Na2Rh (Fm-3m, cubic), under 4 GPa pressure | PBEsol | volume: 21.4 Å³/atom
MoSe2Te6W3 (P3m1, trigonal) | SCAN+rVV10 | volume: 24.0 Å³/atom
Fe3Ga12Ru (Amm2, orthorhombic) | PBEsol | volume: 15.9 Å³/atom
AsBaSn (P21/m, monoclinic) | r²SCAN | volume: 32.8 Å³/atom
Mg2Sn2Sr (I4/mmm, tetragonal), uniaxial strain ε = +2.4% along [110] | LAK | volume: 29.3 Å³/atom
CGeSi8 (R3m, rhombohedral) | HSE06 | volume: 18.4 Å³/atom
BrCl3I2Rb2Sn (Fmm2, orthorhombic) | SevenNet-0 (machine-learned potential) | volume: 38.0 Å³/atom
AgBaCu (P-6m2, hexagonal) | PET-OMat-S (machine-learned potential) | volume: 27.9 Å³/atom
AgCsKSb (Ama2, orthorhombic) | Hartree-Fock | volume: 46.1 Å³/atom
MoNiRu2 (P-6m2, hexagonal) | MS1 | volume: 13.3 Å³/atom
PtRuZnZr (F-43m, cubic) | MS-B86bl | volume: 15.7 Å³/atom
Al2In2PSb3 (R3m, rhombohedral) | GAM | volume: 31.6 Å³/atom
eta-Ti3N2 (R-3m) | HSE06 | volume: 11.0 Å³/atom
Sb4Se4BrCl3 (P3m1) | r2SCAN+D3(BJ) | volume: 28.6 Å³/atom
ZrPtCoZn (I-4m2) | MS-B86bl | volume: 15.3 Å³/atom
BaGeO6Te (P-6c2, hexagonal) | PBEsol | volume: 14.6 Å³/atom